Simulation summary

DFT-HSE06 run on alpha-aluminium fluoride, N dopant on a F site (remark: this charge state isn't settled) finished: distance from the N atom to its nearest neighbour, F (charge +3) = 1.34 Å, displacement of the N atom from the lattice site (charge +3) = 1.34 Å, distance from the N atom to its nearest neighbour, Al (charge +1) = 2.25 Å, displacement of the N atom from the lattice site (charge +1) = 0.50 Å, distance from the N atom to its nearest neighbour, Al (charge -1) = 1.79 Å, displacement of the N atom from the lattice site (charge -1) = 0.26 Å
DFT-HSE06 run on polar Pca2₁ Hf0.5Zr0.5O2 with cation-site fractions of 6.25% Sc and 3.12% W, stress-free, Zr15Hf14Sc2WO64 SQS supercell, one configuration (remark: not checked against measurements) finished: calculated band gap (counting any defect levels) = 4.15 eV
RPBE on rescaled PBEsol geometries run on Cu (Fm-3m), solute Mn on the (111) surface, unreconstructed, with the B step (close-packed, with a triangular microfacet), on the vicinal (332) surface with terraces 11.7 Å wide, one Mn per 7.6 Å of step, relative to Mn in place of a top-layer Cu atom in the terrace's middle (remark: not checked against measurements) finished: site energy (in place of a step-edge Cu atom) = 0.06 eV, site energy (in place of a top-layer Cu atom at the step's foot) = -0.01 eV, site energy (attached to the step as an adatom, with the extra Cu atom at the bulk's energy) = 0.40 eV, site energy (as an adatom on the terrace, with the extra Cu atom at the bulk's energy) = 0.91 eV
DFT-r2SCAN run on GaAs (F-43m), in tension along [210], other stresses relaxed finished: strain energy (at 30% tensile strain) = 409.6 meV/atom